Calculated properties

| compound | symmetry | case | theory | remark | surface energy [J/m²] |
|---|---|---|---|---|---|
| tetragonal Rb2HgGeSe4 | I-4 | (100) face, 11.6-Å-thick slab | DFT-HSE06 | - | 0.14 |
| Pd2InAl | P4/mmm | (110) surface, 17.3 Å film | DFT-PBEsol | - | 1.17 |
| orthorhombic Ni2Si | Pmmn | (010) face, 5.6-Å-thick slab | DFT-HSE06 | doubtful: it includes the strain energy of another functional's geometry | 2.05 |
| tetragonal Sc3ZnAl2 | P4/mmm | (110) face, 4.6-Å-thick slab | DFT-r2SCAN | doubtful: the cells may differ in a second way, such as a distortion that only some of them made, so their differences needn't come from the stated change | 1.36 |